compound; case; method; remark; result
clean α-Al2O3(0001); C atom (bonded to 3 H and C) of intact adsorbed HNEtMe, at a coverage of 0.73/nm²; r2SCAN on r2SCAN+rVV10 geometries; -; "Bader effective charge of carbon in the ground state -0.02 e; Q_Bader of C (final state, incl. core-hole charge) -1.13 e; Bader electrons gained by the adsorbate upon core-hole creation (overestimates the charge transfer) 0.07"
α-cristobalite SiO2 (101) with silanol number αOH = 4.9 nm⁻² (single silanols); "C atom (in C6H17N3Zr; bonded to 2 H, N and Zr) of the adsorbed product of the step O-Zr(NMe2)3* + O → O-Zr(NMe2)2(NMeCH2)* + OH (earlier: Zr(NMe2)4 binds at O-H and loses NMe2 as HNMe2), at a coverage of 0.61/nm²"; r2SCAN on r2SCAN+rVV10 geometries; "the product may have lower forms; less sure, as electrons probably drifted into a level that the hole pulls down"; "Q_Bader of C (final state, incl. core-hole charge) -0.77 e; μ_spin(C) with the core hole 0.13 Bohr magnetons; Bader electrons gained by the adsorbate upon core-hole creation (overestimates the charge transfer) 0.11"
baddeleyite-type hafnia; titanium-on-hafnium substitution next to a carbon-on-oxygen substitution (TiHf–CO), charge -2, on the O site with 4 Hf at 2.14 to 2.25 Å, atom: C with 1 Ti at 1.91 Å and 3 Hf at 2.17 to 2.21 Å, part of the defect; DFT-r2SCAN; -; ground-state partial charge on carbon from Bader analysis -1.68 e
Si(111), with one CH3 on each top Si atom; "C atom (in C2H4; bonded to 2 H and C, and to Si of the surface) of reacted C2H4 (turned into C3H7 (with CH3 from the slab, on Si)), coverage 0.87 per nm²"; r2SCAN on r2SCAN+rVV10 geometries; other products may be lower; "Bader effective charge of carbon in the ground state -0.64 e; Q_Bader of C (final state, incl. core-hole charge) -1.38 e; Bader electrons gained by the adsorbate upon core-hole creation (overestimates the charge transfer) 0.47"
β-Si3N4(0001) with 6.0 NH2 and 6.0 NH per nm²; "C atom (in a molecule with no bond to the surface; bonded to 3 H and C; one of 4 alike) of intact adsorbed Zr(NEtMe)4, coverage 0.67 per nm²"; r2SCAN on r2SCAN+rVV10 geometries; -; "Bader effective charge of carbon in the ground state 0.09 e; Q_Bader of C (final state, incl. core-hole charge) -1.07 e; Bader electrons gained by the adsorbate upon core-hole creation (overestimates the charge transfer) 0.05; initial-state C 1s CLS range over like atoms (max − min) 0.29 eV"
clean (111) surface of Cu2O; "C atom (in CH3Al; bonded to 3 H and Al) of reacted AlMe3 (split into CH3Al (on O), CH3 (on O) and CH3CuO (with CuO from the slab, with no bond to the surface)), at a coverage of 0.81/nm²"; r2SCAN on r2SCAN+rVV10 geometries; "another termination may be more stable; the surface is metastable, as it has a lower form; includes a rearrangement of the slab; other products may be lower"; "Bader effective charge of carbon in the ground state -0.70 e; Q_Bader of C (final state, incl. core-hole charge) -1.37 e; Bader electrons gained by the adsorbate upon core-hole creation (overestimates the charge transfer) 0.12"
bare Si0.5Ge0.5(100) slab with surface dimers buckled in a p(2 × 2) pattern; "C atom (in C2H5Zn; bonded to 2 H, C and Zn) of reacted ZnEt2 (split into C2H5Zn (on Ge) and C2H5 (on Si)), at a coverage of 0.82/nm²"; r2SCAN on r2SCAN+rVV10 geometries; "one random arrangement of the alloy; other products may be lower"; "Bader effective charge of carbon in the ground state -0.22 e; Q_Bader of C (final state, incl. core-hole charge) -1.14 e; Bader electrons gained by the adsorbate upon core-hole creation (overestimates the charge transfer) 0.40"
clean Ta(110); "C atom (in C5H5Ru; bonded to H, 2 C and Ru; one of 5 alike) of the adsorbed product of the step RuCp2 → Ru(C5H5)* + C5H5*, at a coverage of 0.81/nm²"; r2SCAN on r2SCAN+rVV10 geometries; the product may have lower forms; "Bader effective charge of carbon in the ground state -0.15 e; Q_Bader of C (final state, incl. core-hole charge) -1.25 e; Bader electrons gained by the adsorbate upon core-hole creation (overestimates the charge transfer) 0.79; initial-state C 1s CLS range over like atoms (max − min) 0.09 eV"
hydroxylated monoclinic ZrO2(001), with 7.5 bridging OH per nm²; "C atom (in C5H7O2; bonded to 3 H and C; one of 2 alike) of reacted acetylacetone (enol) (split into C5H7O2 (on Zr) and H (on O)), coverage 0.93 per nm²"; r2SCAN on r2SCAN+rVV10 geometries; other products may be lower; "Bader effective charge of carbon in the ground state -0.08 e; Q_Bader of C (final state, incl. core-hole charge) -1.14 e; Bader electrons gained by the adsorbate upon core-hole creation (overestimates the charge transfer) 0.10; initial-state C 1s CLS range over like atoms (max − min) 0.11 eV"
bare Co(0001); "C atom (bonded to 3 H and C; one of 3 alike) of intact adsorbed tBuCOOH, coverage 1.19 per nm²"; r2SCAN on r2SCAN+rVV10 geometries; "the hole is probably overscreened in this small cell; a charge-transfer final state, so the main line may lie higher"; "Q_Bader of C (final state, incl. core-hole charge) -1.14 e; Bader electrons gained by the adsorbate upon core-hole creation (overestimates the charge transfer) 0.65"
clean Ir(111); "C atom (in C11H10Co2O5; bonded to O and Co; one of 3 alike) of the adsorbed product of the step CCTBA → CO* + C11H10Co2O5* (CCTBA dissociates at its Co-C bond), at a coverage of 0.98/nm²"; r2SCAN on r2SCAN+rVV10 geometries; the product may have lower forms; "Bader effective charge of carbon in the ground state 1.03 e; initial-state C 1s CLS range over like atoms (max − min) 0.24 eV"
clean W(110); "C atom (in C8H21N2Si; bonded to 3 H and C; one of 3 alike) of reacted SiH2(NEt2)2 (split into C8H21N2Si (on W) and H (on W)), at a coverage of 0.67/nm²"; r2SCAN on r2SCAN+rVV10 geometries; other products may be lower; "Bader effective charge of carbon in the ground state 0.01 e; initial-state C 1s CLS range over like atoms (max − min) 0.53 eV"
Ru(0001)-(2×2) with 0.25 ML of O in hcp sites; "C atom (in C2H5Zn; bonded to 2 H, C and Zn) of reacted ZnEt2 (split into C2H5Zn (on Ru) and C2H5 (on Ru)), at a coverage of 0.57/nm²"; r2SCAN on r2SCAN+rVV10 geometries; other products may be lower; "Bader effective charge of carbon in the ground state -0.29 e; Q_Bader of C (final state, incl. core-hole charge) -1.11 e; Bader electrons gained by the adsorbate upon core-hole creation (overestimates the charge transfer) 0.58"
clean Mo(110); "C atom (bonded to 3 H and C; one of 3 alike) of intact adsorbed (3-aminopropyl)triethoxysilane, at a coverage of 0.65/nm²"; r2SCAN on r2SCAN+rVV10 geometries; -; "Bader effective charge of carbon in the ground state 0.06 e; initial-state C 1s CLS range over like atoms (max − min) 0.26 eV"
bare (100)-oriented germanium surface with asymmetric dimers in a primitive (2×2) pattern; "C atom (bonded to 3 H and N; one of 8 alike) of intact adsorbed Ti(NMe2)4, at a coverage of 0.78/nm²"; r2SCAN on r2SCAN+rVV10 geometries; -; "Bader effective charge of carbon in the ground state 0.38 e; Q_Bader of C (final state, incl. core-hole charge) -0.74 e; Bader electrons gained by the adsorbate upon core-hole creation (overestimates the charge transfer) 0.27; initial-state C 1s CLS range over like atoms (max − min) 0.32 eV"
clean Cu(110); "C atom (in C2H6N; bonded to 3 H and N; one of 2 alike) of the adsorbed product of the step SiMe3(NMe2) → SiMe3* + NMe2*, at a coverage of 0.93/nm²"; r2SCAN on r2SCAN+rVV10 geometries; the product may have lower forms; "Bader effective charge of carbon in the ground state 0.38 e; Q_Bader of C (final state, incl. core-hole charge) -0.75 e; Bader electrons gained by the adsorbate upon core-hole creation (overestimates the charge transfer) 0.53"